Relaxed structures from a DFT study of the aqueous equilibrium [Co(C2H3O2)(H2O)5]²⁺ ⇌ [Co(C2H3O2)(OH)(H2O)4]⁺ + H⁺; ligand, in any protonation state: acetate

They can include metastable forms and fragments. Learned potentials proposed many of the starting structures.

A dissolved species (2 C, 1 Co, 12 H and 7 O atoms, charge +1, singlet), relaxed in B3LYP-D4 in a continuum of water:
22
pbc="F F F"
Co 0.344 -0.545 -0.711
O -1.948 0.104 1.411
C -1.049 0.964 1.296
C -1.025 2.185 2.177
O -0.071 0.879 0.457
H -0.28 2.021 2.972
H -2.008 2.348 2.638
H -0.714 3.07 1.603
O 2.03 0.367 -1.061
O -1.264 -1.528 -0.383
O 1.248 -1.527 0.767
O -0.412 0.296 -2.161
O 0.9 -1.983 -1.921
H 2.239 1.004 -0.353
H 1.9 0.907 -1.863
H -1.711 -0.986 0.362
H -1.833 -1.432 -1.168
H 1.269 -1.017 1.595
H 0.804 -2.363 0.99
H -0.875 1.081 -1.832
H 1.869 -2.054 -1.99
H 0.587 -1.791 -2.824

A dissolved species (2 C, 1 Co, 10 H and 6 O atoms, charge +1, singlet), relaxed in B3LYP-D4 in a continuum of water:
19
pbc="F F F"
Co 0.55 0.012 0.276
O -0.663 -1.162 -0.659
C -1.625 -0.374 -0.367
C -3.014 -0.569 -0.848
O -1.269 0.624 0.352
H -3.729 -0.169 -0.116
H -3.203 -1.632 -1.047
H -3.127 -0.006 -1.79
O 1.4 1.453 1.268
O 0.792 1.019 -1.424
O 0.413 -0.931 1.847
O 2.217 -0.938 -0.05
H 3 -0.367 -0.152
H 1.093 1.937 -1.311
H 1.515 1.138 2.184
H -0.478 -0.817 2.212
H 2.29 1.695 0.954
H 2.41 -1.521 0.707
H 1.428 0.608 -2.036

A dissolved species (2 C, 1 Co, 12 H and 7 O atoms, charge +1, singlet), relaxed in B3LYP-D4 in a continuum of water:
22
pbc="F F F"
Co 0.497 -0.138 0.741
O 0.016 0.155 -1.062
C -1.11 0.597 -1.512
C -1.26 0.565 -3.01
O -2.042 1.002 -0.785
H -1.97 1.334 -3.34
H -0.29 0.69 -3.509
H -1.663 -0.423 -3.287
O -0.989 0.798 1.494
O 1.524 1.385 0.793
O -0.615 -1.794 0.764
O 1.968 -1.197 0.025
O 1.171 -0.545 2.533
H -1.573 0.976 0.669
H -0.664 1.667 1.788
H 1.445 1.817 -0.072
H -0.085 -2.604 0.859
H -1.26 -1.815 1.492
H 2.824 -0.826 0.307
H 1.966 -1.135 -0.948
H 0.461 -0.735 3.171
H 1.648 0.226 2.89

A dissolved species (2 C, 1 Co, 10 H and 6 O atoms, charge +1, singlet), relaxed in B3LYP-D4 in a continuum of water:
19
pbc="F F F"
Co 0.3 0.447 0.44
O 0.01 0.193 -1.439
C -0.754 -0.809 -1.2
C -1.379 -1.607 -2.285
O -0.902 -1.075 0.038
H -0.719 -2.466 -2.495
H -2.354 -1.992 -1.957
H -1.477 -1.006 -3.198
O 1.432 1.906 0.479
O -1.218 1.641 0.468
O 1.822 -0.732 0.342
O 0.317 0.441 2.389
H 1.668 2.11 -0.44
H 0.576 -0.416 2.774
H -1.77 1.519 1.263
H 1.735 -1.53 0.895
H 0.963 1.089 2.725
H -0.86 2.546 0.532
H 2.61 -0.26 0.667

A dissolved species (2 C, 1 Co, 12 H and 7 O atoms, charge +1, singlet), relaxed in B3LYP-D4 in a continuum of water:
22
pbc="F F F"
Co 0.804 -0.353 0.256
O -1.034 0.092 0.253
C -1.676 0.777 -0.634
C -3.128 1.019 -0.308
O -1.175 1.2 -1.697
H -3.235 1.35 0.735
H -3.559 1.76 -0.993
H -3.673 0.067 -0.413
O 1.226 1.459 0.777
O 2.672 -0.923 0.375
O 0.651 -0.834 2.031
O 0.358 -2.151 -0.304
O 1.148 0.178 -1.605
H 2.11 1.748 0.487
H -0.543 -2.187 -0.674
H -0.282 -0.73 2.276
H 1.238 -0.59 -2.194
H 2.954 -0.972 1.306
H 0.331 -2.712 0.494
H 0.277 0.637 -1.854
H 1.243 1.483 1.752
H 3.294 -0.316 -0.065

A dissolved species (2 C, 1 Co, 10 H and 6 O atoms, charge +1, singlet), relaxed in B3LYP-D4 in a continuum of water:
19
pbc="F F F"
Co 0.038 -0.461 0.478
O -0.401 -0.478 -1.395
C -0.229 0.79 -1.458
C -0.456 1.566 -2.704
O 0.121 1.33 -0.357
H -1.47 1.998 -2.654
H -0.39 0.913 -3.584
H 0.266 2.391 -2.769
O -0.116 -2.27 0.807
O 0.475 -0.039 2.328
O -1.832 -0.173 0.867
O 1.892 -0.748 0.023
H -0.302 -2.427 1.746
H -1.957 0.313 1.702
H 2.133 -1.639 0.337
H 1.04 -0.704 2.76
H 0.949 0.808 2.413
H 2.504 -0.13 0.463
H -2.265 -1.037 0.998

A dissolved species (2 C, 1 Co, 12 H and 7 O atoms, charge +1, singlet), relaxed in B3LYP-D4 in a continuum of water:
22
pbc="F F F"
Co -0.733 -0.285 -0.565
O 1.735 1.694 -0.119
C 1.629 0.784 0.738
C 2.606 0.697 1.882
O 0.694 -0.098 0.729
H 3.538 1.222 1.637
H 2.807 -0.35 2.145
H 2.147 1.184 2.759
O -2.16 -0.659 -1.686
O -1.088 -1.994 0.286
O 0.488 -1.141 -1.794
O -0.352 1.352 -1.481
O -1.921 0.659 0.624
H -1.014 2.03 -1.26
H -0.04 -1.491 -2.536
H -0.967 -1.973 1.253
H -2.84 0.38 0.454
H -2.229 0.053 -2.34
H 0.927 -1.913 -1.394
H -1.745 0.479 1.566
H 0.528 1.646 -1.029
H -2.008 -2.276 0.131

A dissolved species (2 C, 1 Co, 12 H and 7 O atoms, charge +1, singlet), relaxed in B3LYP-D4 in a continuum of water:
22
pbc="F F F"
Co -0.74 -0.309 -0.563
O 1.392 1.973 0.117
C 1.492 0.934 0.813
C 2.517 0.837 1.913
O 0.745 -0.102 0.657
H 3.175 1.714 1.914
H 3.108 -0.082 1.788
H 1.995 0.765 2.88
O -2.206 -0.714 -1.622
O -1.096 -1.967 0.385
O 0.408 -1.244 -1.802
O -0.408 1.319 -1.517
O -1.857 0.716 0.629
H -0.023 1.127 -2.389
H -0.125 -1.878 -2.316
H -0.835 -1.927 1.322
H -2.789 0.575 0.377
H -2.373 0.041 -2.208
H 1.099 -1.763 -1.353
H -1.782 0.432 1.558
H 0.344 1.743 -0.954
H -2.044 -2.189 0.372

A dissolved species (2 C, 1 Co, 10 H and 6 O atoms, charge +1, quintet), relaxed in B3LYP-D4 in a continuum of water:
19
pbc="F F F"
Co 0.308 -0.783 0.439
O 0.2 1.149 -0.258
C -0.945 0.97 -0.802
C -1.615 2.072 -1.555
O -1.455 -0.181 -0.675
H -2.638 1.793 -1.833
H -1.617 2.987 -0.945
H -1.029 2.281 -2.465
O 1.385 -1.126 -1.36
O -0.509 -0.035 2.228
O 2.103 -0.648 1.396
O -0.245 -2.474 0.583
H 2.021 -1.859 -1.306
H 1.899 -0.355 -1.656
H -1.446 0.214 2.15
H -0.468 -0.662 2.97
H 2.896 -0.513 0.85
H 2.173 -0.037 2.149
H -1.02 -2.793 0.089

A dissolved species (2 C, 1 Co, 12 H and 7 O atoms, charge +1, quintet), relaxed in B3LYP-D4 in a continuum of water:
22
pbc="F F F"
Co 1.002 -0.085 0.004
O -2.314 -0.263 -0.323
C -1.843 0.864 -0.048
C -2.725 2.085 -0.006
O -0.597 1.063 0.21
H -2.548 2.644 0.925
H -3.784 1.81 -0.09
H -2.451 2.746 -0.844
O 2.519 -1.589 -0.135
O -0.237 -1.771 -0.113
O 0.774 -0.134 -2.107
O 2.275 1.182 -0.068
O 0.995 -0.307 2.097
H 2.171 -2.494 -0.197
H 3.136 -1.596 0.616
H -1.154 -1.345 -0.194
H -0.248 -2.299 0.702
H 0.234 -0.882 -2.413
H 0.326 0.661 -2.443
H 3.132 0.983 -0.484
H 0.14 -0.071 2.496
H 1.196 -1.203 2.415

A dissolved species (2 C, 1 Co, 10 H and 6 O atoms, charge +1, quintet), relaxed in B3LYP-D4 in a continuum of water:
19
pbc="F F F"
Co 1.038 0.55 -0.184
O -1.768 -0.411 1.39
C -1.252 -1.326 0.62
C -2.003 -2.615 0.541
O -0.204 -1.141 -0.031
H -2.29 -2.944 1.55
H -1.404 -3.381 0.035
H -2.93 -2.438 -0.028
O -0.051 1.387 1.058
O 2.57 -0.297 0.144
O 0.481 0.517 -2.121
O 1.966 2.404 -0.695
H -1.182 0.436 1.358
H 0.005 2.352 1.142
H 2.918 -0.343 1.052
H 0.543 1.328 -2.654
H -0.355 0.078 -2.356
H 1.338 3.138 -0.815
H 2.581 2.707 -0.005

A dissolved species (2 C, 1 Co, 8 H and 5 O atoms, charge +1, quintet), relaxed in B3LYP-D4 in a continuum of water:
16
pbc="F F F"
Co 0.198 0.302 -0.892
O 0.973 0.071 0.971
C 0.267 -0.979 1.172
C 0.308 -1.715 2.465
O -0.491 -1.322 0.209
H -0.067 -2.739 2.34
H -0.345 -1.18 3.176
H 1.328 -1.712 2.872
O -1.643 0.554 -1.624
O 1.31 -0.221 -2.154
O 0.319 2.316 -0.67
H -2.082 1.421 -1.57
H 0.035 2.877 -1.413
H 1.032 -0.215 -3.089
H -2.313 -0.125 -1.429
H 1.173 2.668 -0.365

A dissolved species with 12 outer waters (2 C, 1 Co, 36 H and 19 O atoms, charge +1, singlet), relaxed in B3LYP-D4 in a continuum of water:
58
pbc="F F F"
Co -0.701 -0.152 0.429
O -1.757 -0.501 -1.113
C -2.754 0.173 -1.562
C -3.261 -0.246 -2.917
O -3.274 1.144 -0.962
H -4.333 -0.028 -3.011
H -2.719 0.348 -3.671
H -3.061 -1.308 -3.109
O -2.076 0.853 1.319
O 0.025 1.401 -0.329
O -1.521 -1.744 1.25
O 0.631 -1.251 -0.451
O 0.43 0.113 1.987
H -2.649 1.166 0.56
H -1.731 1.665 1.795
H 0.008 1.343 -1.303
H -1.116 -2.586 0.932
H -1.474 -1.77 2.248
H 1.567 -1.075 -0.153
H 0.637 -1.064 -1.449
H 0.815 -0.71 2.399
H 1.194 0.704 1.775
O 3.201 -0.706 0.063
H 3.11 0.208 0.425
H 3.708 -1.213 0.716
O -0.18 1.839 -3.23
H 0.531 2.447 -3.48
H -0.935 2.42 -2.96
O 3.545 -0.663 -2.702
H 3.541 -0.661 -1.717
H 3.995 0.158 -2.953
O -0.683 3.911 0.035
H -0.398 2.954 -0.092
H 0.114 4.442 -0.114
O -2.223 3.445 -2.271
H -1.719 3.78 -1.495
H -2.774 2.735 -1.884
O 2.319 1.704 0.852
H 1.504 1.736 0.262
H 2.56 2.615 1.075
O 1.872 -4.31 2.046
H 1.207 -4.244 1.319
H 2.731 -4.363 1.599
O -0.066 -3.811 0.18
H -0.4 -4.411 -0.505
H 0.301 -3.027 -0.288
O -1.297 -1.97 3.903
H -0.312 -1.992 3.89
H -1.526 -1.163 4.388
O -1.285 3.076 2.557
H -1.007 3.557 1.739
H -0.469 2.944 3.065
O 0.805 -0.776 -3.008
H 0.431 0.12 -3.146
H 1.786 -0.663 -3.033
O 1.388 -1.983 3.312
H 2.107 -1.777 3.927
H 1.637 -2.836 2.861
